Simulation summary

| compound | space group | system | functional | remark | result |
|---|---|---|---|---|---|
| cubic purple gold (AuAl₂) | Fm-3m, #225 | random vacancies on the Al sublattice, Al-site fraction 9%, overall site fraction 5.8/100 | r2SCAN on PBEsol geometries | - | rough proportion of the projected density of states (PDOS) at the Fermi energy due to aluminum 37 %; rough proportion of the projected density of states (PDOS) at the Fermi energy due to gold 63 % |
| SiO₂(101) surface in the α-cristobalite phase with a silanol number of 4.9 OH/nm² (single silanols) | - | etch step (*O)2(*S)SiF + CH3F(g) → (*O)2SiF2 + *S(CH3) (CH3F breaking the Si-S back bond; S in place of one of the site's O neighbours), supercell cross-section 1.63 nm² | HSE06-D3(BJ)//r2SCAN+rVV10 with a CCSD(T) cluster correction | not checked against measurements | initial-state adsorption energy Ead (negative for binding) -0.37 eV |
| gaseous Ta(NtBu)(NEt2)2 | - | name: (tert-butylimido)bis(diethylamido)tantalum | PBE0-D3(BJ)//ωB97X-D3(BJ) | not checked against measurements | vertical ionisation energy (VIE) 6.13 eV; adiabatic ionization potential with rearrangement of the cation 5.50 eV; EA (vertical) 0.26 eV; electron affinity E(optimized neutral) − E(optimized anion) 0.39 eV; vertical electron detachment energy of the anion 0.42 eV |
| SiH(NMe2)3 adsorbed on chlorinated monoclinic HfO2(-111), with 2.3 terminal Cl and 6.9 bridging Cl per nm² | - | molecularly adsorbed at 0.76 per nm² | RPBE-D3//r2SCAN+rVV10 | not checked against measurements | electronic adsorption energy ΔE_ads, exothermic negative -0.64 eV |
| As in place of one Mo atom 1.1 Å below the Si-terminated tetragonal MoSi2(112) surface | - | As relaxes off the site | BEEF-vdW on rescaled rev-vdW-DF2 geometries | the same calculation in rev-vdW-DF2 missed its lab check on pure metals; metastable, as the impurity lies lower away from the site | ΔE_sub (As from AsH₃(g) − 3/2 H₂(g), Mo to Mo(s)) 1.68 eV; energy change on moving the impurity to this site from an equivalent site 5.0 Å below the surface -2.55 eV |
| a 5-atom Ag cluster on bare InP(110) | - | unreacted with the surface | rev-vdW-DF2 | the same calculation in r2SCAN+rVV10 missed its lab check; may include a change of the surface itself; rests on an intact structure that is metastable against reacting with the surface; the flat form isn't level | energy of the heaped or upright form less the flat-lying form 0.38 eV |
| slab model of the monoclinic Hf₀.₅Zr₀.₅O₂ (-111) surface (P21/c, free-standing, 6 cation layers) | - | clean (2×1) slab, Hf planes alternating with Zr planes | one-shot HSE06 on r2SCAN+rVV10 orbitals and geometries | this method missed its lab check; the k-mesh can miss a band edge | IE from the bulk valence band edge (two-face mean) 7.95 eV |
| hexagonal-phase La₂O₃(0001) hydroxylated to 10.0 OH groups/nm² | - | reaction OH* + BuSH → SBu* + H2O (BuSH = butanethiol), simulation cell cross-section 1.20 nm² | HSE06-D3(BJ)//r2SCAN+rVV10 | not checked against measurements; the slab has a lower form; the surface has many forms, and lower ones may exist | reaction energy with the products still adsorbed, referenced to the separated reactants -1.32 eV; reaction energy between isolated reactants and isolated products -0.61 eV; energy cost of desorbing the volatile by-product 0.71 eV |
| amorphous InGaZnO₄ quenched at 270 K/ps | - | 11 O atoms (those within 4 Å of the defect) at interstitial H (charge -1; as H on metal; nearest metals Ga at 1.6 Å, Zn at 2.5 Å, Zn at 2.8 Å, Ga at 3.1 Å and Ga at 3.2 Å) | r2SCAN | not checked against measurements; a learned potential made the glass; usually not the lowest form at this charge; without the cell's charged background, about 0.2 eV higher per unit of positive charge | initial-state contribution to the mean oxygen 1s binding-energy shift from the same atoms in the absence of the defect -0.15 eV |
| Zn(C2H5)(dmap) adsorbed on Ni(111) | - | dmap: 1-dimethylamino-2-propoxide | rev-vdW-DF2 | this method missed its lab check | adsorbate binding energy (negative = attractive) -2.31 eV; energy of formation from Zn(s), CH₄(g), H₂O(g), NH₃(g) and H₂(g) 4.09 eV |
| (2×1) Si(001) with H termination everywhere else | - | band of the symmetric B-H stretch of BH2 bonded to Ge and Si (one mode per cell) at the reacting site after the step BH3(g) → BH2* + H* (at the two atoms of one dimer (bare Si and bare Ge)), supercell cross-section 2.4 nm² | rev-vdW-DF2 | not checked against measurements; the product may have lower forms | integrated IR absorption intensity per cell, polarised along the surface normal 17 km/mol |
| Ge (Fd-3m) with Sb on 1.56% of the Ge sites (6.8×10²⁰ cm⁻³) | - | periodic array of neutral dopants, at the undoped r2SCAN lattice, no spin-orbit coupling, conduction band edge taken at L | HSE06 on r2SCAN geometries | not checked against measurements | change in VBM energy due to doping, with the host atom cores as reference -0.056 eV; spectral weight retained by the valence band edge 100 %; proportion of the VBM wavefunction residing on Sb 2.3 %; dopant-induced CB edge shift (host-core reference) -0.077 eV; Bloch spectral weight of the CB edge 99 %; fraction of the conduction band edge state on antimony 1.8 % |
| wurtzite Al₀.₆₇Sc₀.₃₃N alloyed with In at 12.5% of the cation sites | - | zero pressure, one Al₂₆Sc₁₆In₆N₄₈ SQS | LDA | - | static k value perpendicular to the c-axis at fixed strain 10.21; ε33^S (static) 13.89 |
| P21/c monoclinic phase of Hf₀.₅Zr₀.₅O₂ with Ca dopants on 6.25% of cation sites and W co-dopants on 6.25% | - | zero pressure, one Hf₁₄Zr₁₄Ca₂W₂O₆₄ SQS | HSE06 on r2SCAN+rVV10 geometries | not checked against measurements | top of the occupied states relative to that of the polar Pca2_1 phase, anion-aligned 0.01 eV; CBO with respect to the polar Pca21 phase, aligned at the anions -0.10 eV |
| single nickel adatom supported on monolayer SnS₂ in the 1T phase | - | incl. any reaction with the surface | PBEsol | the same calculation in r2SCAN+rVV10 missed its lab check; it reacts with the surface, and a lower structure may well be missing | E_bind vs. free atom (> 0 if bound) 5.24 eV |
| rutile stannic oxide | P4₂/mnm, #136 | Sn vacancy, charge -2, spin 1, about Ci symmetry, nucleus: Sn with 6 O at 2.06 to 2.08 Å, 3.57 Å from the atom with the most spin, mean of 2 alike | DD-PBE0 on HSE06 geometries | this charge is never the stable one; the isotropic part lacks core polarization | isotropic component of the tin-119 hyperfine tensor 11.7 MHz; anisotropic ¹¹⁹Sn hyperfine coupling constant b (A∥ = a + 2b) -0.42 MHz |